{"formula": "hydrogenated amorphous silicon nitride (SiN:H) with 20% H (modelled as Si44N62H26)", "case": "reaction Si-H + NH3 → Si-NH2 + H2 of one molecule with one Si-H bond, at one 1.48 Å bond picked as typical, with the attacked Si bonded to H at 1.48, N at 1.71, N at 1.75 and N at 1.75 Å, and the leaving H to 1 Si", "xc": "r²SCAN on r²SCAN+rVV10 geometries", "remark": "the same calculation in r2SCAN+rVV10 missed its lab check on reaction energies; the glass is a bond-switching model", "reaction energy (relative to the gas-phase molecule and pristine glass, by-product in the gas phase, negative if exothermic) [eV]": -0.25}
{"formula": "interstitial H near the interface of amorphous Al2O3 on amorphous In3GaZn2O8", "case": "0.2 Å into the amorphous Al2O3 from interface 2, bonded to 1 O at charge +1, bonded to 1 Ga at charge -1", "xc": "HSE06 hybrid DFT", "remark": "one site in one model; the H stays a proton, with its electrons on the stack's own atoms; this method missed its lab check", "effective correlation energy U_eff at charge state 0 [eV]": -2.56}
{"formula": "densified amorphous SiO2", "case": "one CH4 molecule, at one cell's lowest site, centred 2.91 Å from the nearest atom of the undisturbed glass, closest contact H to O 2.46 Å, at rest", "xc": "r²SCAN+rVV10", "remark": "the glass is a bond-switching model", "overall charge on the molecule by Bader partitioning [e]": 0.01, "maximum intramolecular bond length d_max [Å]": 1.090, "greatest distance moved by any atom of the glass [Å]": 0.12, "distortion energy of the glass matrix [eV]": 0.03}
{"formula": "Gd dopant on the Hf site at the 180° (100) domain wall in orthorhombic Pca2_1 Hf₀.₅Zr₀.₅O₂", "case": "with the tetragonal pattern reversed and the polar layers in register, cations ordered in planes that alternate along c, charge -1, defect at (0, 0, 0) of the non-polar parent's cell, one defect per 51 Å² of wall", "xc": "r²SCAN+rVV10", "shortest gadolinium bond at the most stable domain-wall position [Å]": 2.17, "Bader partial charge of the gadolinium atom at its most favorable site at the domain wall [e]": 2.20, "shortest bond length of Gd in the energetically favoured domain [Å]": 2.17, "q_Bader(Gd) in the preferred domain [e]": 2.20}
{"formula": "cubic indium sesquioxide", "case": "In-site Zn (ZnIn), In(C2) site, q = -1, without phonon-carrier scattering, n_def = 1e20 cm⁻³", "xc": "HSE06 (partly with r²SCAN force constants) + T-matrix and Boltzmann transport", "remark": "the same calculation in r2SCAN missed its lab check on dopants that give free carriers; the defect's scattering is probably a little low", "κL at 200 K [W/mK]": 20.6, "κL at 400 K [W/mK]": 9.00, "κL at 600 K [W/mK]": 6.07}
{"formula": "neutral N atom interacting with a neutral Ga atom in vacuum", "case": "ΔE = E_pair − ΣE_atom, lowest electronic state identified", "xc": "scalar-relativistic MP2", "remark": "not checked against measurements", "interaction energy ΔE_int at 0.125 Å [eV]": 10349.7, "interaction energy ΔE_int at 0.15 Å [eV]": 7455.1, "interaction energy ΔE_int at 0.2 Å [eV]": 4224.8, "interaction energy ΔE_int at 0.25 Å [eV]": 2637.5, "interaction energy ΔE_int at 0.3 Å [eV]": 1777.1, "interaction energy ΔE_int at 0.35 Å [eV]": 1243.3}
{"formula": "the gas-phase dissociative ionization e⁻ + GaH3(NHMe2) → GaH3⁺ (as loosely held pieces) + HNMe2 + 2 e⁻", "xc": "PBE0-D3(BJ)//ωB97X-D3(BJ)", "remark": "not checked against measurements", "minimum energy thermochemically required for the reaction at 0 K [eV]": 11.14}
{"formula": "benzotriazole adsorbed on Co(0001), with a full layer of H in fcc hollows", "case": "molecular adsorption, coverage 1.19 nm⁻²", "xc": "r²SCAN+rVV10", "shortest nonbonded N···Co distance between adsorbate N and surface Co [Å]": 3.59}